Simulation summary

transition-state theory on r2SCAN+rVV10 gives the reaction [C8H17S]* + Hf(NMe2)4 → NMe2* + [C8H17S]Hf(NMe2)3 (Hf(NMe2)4 = tetrakis(dimethylamido)hafnium) at a full inhibitor layer of 1-octanethiol (bound by OctSH + OH* → C8H17S* + H2O; 4.2 per nm²) on a-HfO2 with a surface OH coverage of 6.7 per nm² (in-plane cell area 1.19 nm², pressure of the gas 10 Pa) (remark: not checked against measurements; a higher saddle may lie on the way; from a constrained structure, not a true saddle; one patch of a glass that a learned potential made; the separated products may be too high; with estimated vibrations) a log10 of the net rate per site in s⁻¹, ignoring competing reactions (150 °C) of -33.7, a log10 of the net rate per site in s⁻¹, ignoring competing reactions (250 °C) of -28.7 and a log10 of the net rate per site in s⁻¹, ignoring competing reactions (350 °C) of -25.4.